Calculated properties

When gaseous SnCl2(OiPr) (name: dichloro(isopropoxo)tin) is calculated with B2GP-PLYP-D3(BJ)//ωB97X-D3(BJ) (remark: not checked against measurements; the ion is at best metastable), the adiabatic ionization energy (AIE) is 8.05 eV.
We ran B2GP-PLYP-D3(BJ)//ωB97X-D3(BJ) on gaseous BCl2(NSi2H6) (name: dichloro(disilylamino)borane) (remark: not checked against measurements) and found that its adiabatic ionization energy (AIE) is 9.72 eV.
We ran r2SCAN-D4//ωB97X-D3(BJ) on gaseous Zn(CH2Ph)Cl (name: (benzyl)chlorozinc) (remark: not checked against measurements) and found that its adiabatic ionization energy (AIE) is 8.03 eV, its electron affinity (adiabatic) is 0.69 eV and its vertical detachment energy of the anion is 1.71 eV.
When gaseous AlMe(nPr) (name: methyl(propyl)aluminium) is calculated with CCSD(T)//ωB97X-D3(BJ), the adiabatic ionization energy (AIE) is 5.93 eV.
When gaseous NbF (name: niobium monofluoride) is calculated with B2GP-PLYP-D3(BJ)//ωB97X-D3(BJ) (remark: not checked against measurements; an electronic state is unsure), the adiabatic ionization energy (AIE) is 7.28 eV.
When gaseous SiHFBr (name: bromofluorosilyl radical) is calculated with PBE0-D3(BJ)//ωB97X-D3(BJ), the adiabatic ionization energy (AIE) is 8.02 eV.
We ran B2GP-PLYP-D3(BJ)//ωB97X-D3(BJ) on gaseous MoS3 (name: molybdenum trisulfide) (remark: not checked against measurements; the double hybrid and the other functionals disagree) and found that its adiabatic ionization energy (rearranged cation) is 9.44 eV.
We ran B2GP-PLYP-D3(BJ)//ωB97X-D3(BJ) on gaseous AlMeBr (name: bromo(methyl)aluminium) and found that its adiabatic ionization energy (AIE) is 6.81 eV.
When gaseous AlMe2(NHtBu) (name: (tert-butylamido)dimethylaluminium) is calculated with B2GP-PLYP-D3(BJ)//ωB97X-D3(BJ) (remark: not checked against measurements), the adiabatic ionization energy (AIE) is 7.95 eV.
When gaseous GeH3(SiMe3) (name: (trimethylsilyl)germane) is calculated with B2GP-PLYP-D3(BJ)//ωB97X-D3(BJ) (remark: not checked against measurements), the adiabatic ionization energy (AIE) is 8.43 eV.
When gaseous Rh(CO)(py) (name: carbonyl(pyridine)rhodium) is calculated with ωB97M-V//ωB97X-D3(BJ) (remark: not checked against measurements; a ground state's spin is unsure), the adiabatic ionization energy (AIE) is 6.41 eV.
When gaseous ZrF(OH) (name: fluoro(hydroxo)zirconium) is calculated with r2SCAN-D4//ωB97X-D3(BJ) (remark: not checked against measurements; a ground state's spin is unsure), the adiabatic ionization energy (AIE) is 6.65 eV, the vertical electron affinity is 0.60 eV and the electron affinity (adiabatic) is 0.65 eV.
When gaseous WI3 (name: tungsten triiodide) is calculated with PBE0-D3(BJ)//ωB97X-D3(BJ) (remark: not checked against measurements; a ground state's spin is unsure), the adiabatic ionization energy (AIE) is 7.62 eV.
We ran ωB97M-V//ωB97X-D3(BJ) on gaseous MoCl4(SMe2) (name: tetrachloro(dimethyl sulfide)molybdenum) (remark: not checked against measurements) and found that its adiabatic ionization energy (AIE) is 8.40 eV.
We ran CCSD(T)//ωB97X-D3(BJ) on gaseous Rh(CO)2 (name: dicarbonylrhodium) (remark: not checked against measurements; a ground state's spin is unsure) and found that its adiabatic ionization energy (AIE) is 7.78 eV.
We ran PBE0-D3(BJ)//ωB97X-D3(BJ) on gaseous GaF2I (name: difluoroiodogallium) (remark: not checked against measurements) and found that its adiabatic ionization energy (AIE) is 10.33 eV and its electron affinity (adiabatic) is 1.97 eV.